DFT results

When an O atom (bonded to 1 In and 2 Ga; 3.18 Å from the defect) at an O vacancy (charge +2; the missing O was bonded to 1 In, 1 Ga and 1 Zn; nearest metals In at 2.3 Å, Zn at 2.5 Å, Ga at 2.7 Å, In at 3.4 Å and In at 3.5 Å) in amorphous oxide with a metal composition of In:Ga:Zn = 1:1:4 is calculated with LAK on r2SCAN geometries (remark: such values missed their lab check; a learned potential made the glass), the ¹⁷O C_Q is 4.27 MHz.
When an O atom (bonded to 3 In and 1 Zn at 2.01 to 2.23 Å) in amorphous oxide with a metal composition of In:Ga:Zn = 3:2:1 (sample 2, generated by quenching, no defect introduced) is calculated with HSE06 on r2SCAN geometries (remark: such values missed their lab check; a learned potential made the glass), the ¹⁷O C_Q is 4.13 MHz.
When an O atom (bonded to 4 In; 3.12 Å from the defect) at an O vacancy holding two H (charge +2; as one H on metal and a hydroxyl; the missing O was bonded to 4 In; nearest metals In at 2.0 Å, In at 2.1 Å, In at 2.4 Å, In at 2.6 Å and In at 3.5 Å) in amorphous In-Zn-O with In:Zn = 1:1 is calculated with LAK on r2SCAN geometries (remark: such values missed their lab check; a learned potential made the glass), the ¹⁷O C_Q is 1.34 MHz.
When an O atom (bonded to 1 Ga and 2 Zn; 3.84 Å from the defect) at interstitial H (charge +1; as a hydroxyl; nearest metals Ga at 2.5 Å, Ga at 2.5 Å, In at 2.6 Å, Ga at 2.7 Å and In at 3.1 Å) in amorphous oxide with a metal composition of In:Ga:Zn = 2:2:1 is calculated with HSE06 on r2SCAN geometries (remark: such values missed their lab check; a learned potential made the glass), the ¹⁷O C_Q is 5.48 MHz.
When an O atom (bonded to 2 In and 1 Ga; 2.52 Å from the defect) at interstitial H (charge -1; as H on metal; nearest metals In at 1.7 Å, In at 2.1 Å, Zn at 2.9 Å, Ga at 3.0 Å and In at 3.1 Å) in amorphous oxide with a metal composition of In:Ga:Zn = 4:2:3 is calculated with r2SCAN meta-GGA (remark: such values missed their lab check; a learned potential made the glass; usually not the lowest form at this charge), the ¹⁷O C_Q is 4.24 MHz and the η (EFG) is 0.48.
We ran HSE06 on r2SCAN geometries on an O atom (bonded to 2 In and 2 Ga; 2.80 Å from the defect) at interstitial H (charge +1; as a hydroxyl; nearest metals Ga at 2.4 Å, Ga at 2.5 Å, In at 2.6 Å, In at 2.9 Å and In at 3.1 Å) in amorphous In-Ga-O with In:Ga = 1:2 (remark: such values missed their lab check; a learned potential made the glass) and found that its ¹⁷O C_Q is -1.30 MHz.
We ran LAK on r2SCAN geometries on an O atom (bonded to 2 In, 1 Ga and 1 Zn; 3.87 Å from the defect) at interstitial H (charge +1; as a hydroxyl; nearest metals Zn at 2.4 Å, In at 2.5 Å, In at 2.7 Å, In at 2.7 Å and Zn at 3.6 Å) in amorphous InGaZnO4 of low density (5.24 g/cm³) (remark: such values missed their lab check; a learned potential made the glass) and found that its ¹⁷O C_Q is 4.68 MHz.
We ran LAK on r2SCAN geometries on an O atom (bonded to 2 In and 1 Zn; 1.82 Å from the defect) at interstitial H (charge -1; as a hydroxyl; nearest metals In at 2.6 Å, Zn at 2.6 Å, In at 2.7 Å, Zn at 2.7 Å and In at 2.8 Å) in amorphous oxide with a metal composition of In:Ga:Zn = 5:1:6 (remark: such values missed their lab check; a learned potential made the glass; the structure isn't a minimum in HSE06; it may ionize in a larger cell; metals trap two of the electrons, and in HSE06 such forms are almost never as stable as charge +1; the sign means little, as η is near 1) and found that its ¹⁷O C_Q is 2.93 MHz.
We ran r2SCAN meta-GGA on an O atom (bonded to 1 In and 2 Ga; 3.89 Å from the defect) at an O vacancy holding one H (charge -1; as H on metal; the missing O was bonded to 2 In and 1 Ga; nearest metals In at 2.0 Å, In at 2.0 Å, In at 3.4 Å, In at 3.4 Å and In at 3.5 Å) in amorphous In-Ga-O with In:Ga = 3:1 (remark: such values missed their lab check; a learned potential made the glass; metals trap two of the electrons, and in HSE06 such forms are almost never as stable as charge +1) and found that its ¹⁷O C_Q is 5.00 MHz and its η (EFG) is 0.87.
We ran LAK on r2SCAN geometries on an O atom (bonded to 3 Ga; 2.83 Å from the defect) at an O vacancy (charge 0; the missing O was bonded to 3 Ga; nearest metals Ga at 1.3 Å, Ga at 1.7 Å, Ga at 3.0 Å, Ga at 3.2 Å and Ga at 3.3 Å) in amorphous Ga2O3 (remark: such values missed their lab check; a learned potential made the glass; includes a lasting rearrangement of the glass; the sign means little, as η is near 1) and found that its ¹⁷O C_Q is -4.34 MHz.
When an O atom (bonded to 1 Ga and 2 Zn; 3.21 Å from the defect) at an O vacancy (charge +2; the missing O was bonded to 4 Zn; nearest metals Zn at 2.1 Å, Zn at 2.4 Å, Zn at 2.5 Å, Zn at 2.9 Å and Ga at 3.0 Å) in amorphous Ga-Zn oxide (Ga:Zn = 1:2) is calculated with r2SCAN meta-GGA (remark: such values missed their lab check; a learned potential made the glass; includes a lasting rearrangement of the glass), the ¹⁷O C_Q is 4.95 MHz and the η (EFG) is 0.62.
We ran r2SCAN meta-GGA on an O atom (bonded to 3 In; 3.34 Å from the defect) at interstitial H (charge -1; as a hydroxyl; nearest metals In at 2.6 Å, Zn at 2.6 Å, In at 2.7 Å, In at 2.8 Å and Zn at 2.9 Å) in amorphous oxide with a metal composition of In:Ga:Zn = 10:1:1 (remark: such values missed their lab check; a learned potential made the glass; it may ionize in a larger cell; metals trap two of the electrons, and in HSE06 such forms are almost never as stable as charge +1) and found that its ¹⁷O C_Q is 4.24 MHz and its η (EFG) is 0.27.